We ran PET-MAD-S 1.6 (machine-learned potential) on Na2Li4Ac2BiSb3 (Cm, no. 8) and found that its formation energy is -0.94 eV per atom.

We ran r²SCAN on Nb2O5 (Pnma) (remark: doubtful: it includes the strain energy of another functional's geometry) and found that its formation energy is -2.86 eV per atom. Experimentally, Nb2O5 (phase not stated) has a formation enthalpy of -1905 kJ/mol, or -2.821 eV/atom (298 K).

When Y2WCo2 (Immm, no. 71) is calculated with r²SCAN, the formation energy is 0.02 eV per atom.

We ran MACE-MPA-0 (machine-learned potential) on Zr4FeNiSb2 (Pm) and found that its formation energy is -0.51 eV per atom.

We ran SevenNet-0 (machine-learned potential) on CaGd3Se4 (Cmmm, no. 65) (remark: not the ground state) and found that its formation energy is -1.87 eV per atom.

When Nb2MoIr (P4/mmm) is calculated with r²SCAN, the formation energy is -0.34 eV per atom.

When Co5PtCu (I4mm, no. 107) is calculated with r²SCAN (remark: doubtful: it includes the strain energy of another functional's geometry), the formation energy is 0.03 eV per atom.

When HfPdP (P-62m, no. 189) is calculated with LDA (remark: doubtful: it includes the strain energy of another functional's geometry), the formation energy is -1.07 eV per atom.